Simulation summary

Calculations on HCHO on Ru(0001) with 1.3 cod nm⁻² preadsorbed (1.59 nm² cell, cod: 1,5-cyclooctadiene) with rev-vdW-DF2 yield a nearest surface Ru distance from adsorbate C of 2.13 Å, a nearest surface Ru distance from adsorbate O of 2.16 Å, a longest carbon-hydrogen bond length in the adsorbate of 1.11 Å and a C–O bond length in the adsorbate of 1.42 Å.
With rev-vdW-DF2, we obtain for CH$_{3}$NC on Al/Ru-terminated RuAl(110) a nearest surface Ru distance from adsorbate C of 1.91 Å, a nearest surface Ru distance from adsorbate N of 2.16 Å, a longest carbon-nitrogen bond length in the adsorbate of 1.44 Å and a C–H bond length in the adsorbate of 1.10 Å.